Q: What does PBEsol give for MnFe3C4 in Pmm2?
A: The formation energy per atom is 0.49 eV/atom.

Task: estimate the HSE06 result for BaSiSb2O8 in C2/m.
Answer: mean Sb-site bond distance (CN = 4) 1.880 Å

Task: estimate the LAK result for Co2In in #194.
Answer: N(E) within ~0.2 eV of EF 0.674 states/eV per atom, spin polarisation near the Fermi level -64.55 % and largest single-site spin moment (m_max) 2.074 Bohr magnetons

Q: What does PBEsol give for Pb4MgS5 in #79?
A: The θD from the mean sound velocity is 235.2 K.

Q: What does r2SCAN+D3(BJ) give for C12H12Br2Cl2CuN2 in #2 (under biaxial strain of +1.5% in the (001) plane)?
A: The magnetic moment is 0.03 Bohr magnetons per atom.

Task: estimate the PBEsol result for WNb in Cmm2.
Answer: N(E) within ~0.2 eV of EF 0.644 states/eV per atom

Q: What does rSCAN give for Al2MoC2 in #187?
A: The N(E) within ~0.2 eV of EF is 0.381 states/eV per atom.

Task: estimate the mBJ result for In4Si3GeO14 in #166.
Answer: directionally averaged hole effective mass (harmonic mean) 3.629 m0

Task: estimate the r²SCAN result for La4Ir3Ga in Pmm2 (at 3 GPa).
Answer: N(E) within ~0.2 eV of EF 0.557 states/eV per atom

Q: What does r²SCAN give for Cs2CaZn2S4 in C2/m (+1% uniaxial strain along [010]) (remark: doubtful)?
A: The directionally averaged hole effective mass (harmonic mean) is 0.906 m0.

Q: What does MACE-MPA-0 (machine-learned potential) give for CsLaTa2O6 in #225?
A: The formation energy per atom is -2.73 eV/atom.

Q: What does r²SCAN give for Li3GaH6 in #12?
A: The density ρ is 1.904 g/cm³ and the conventional unit cell angle β is 122.9 °.